DFT results

## trigonal InAl4BAs6 [P3m1, #156]
PET-MAD-S 1.6 (machine-learned potential) results
incompressibility: 70 GPa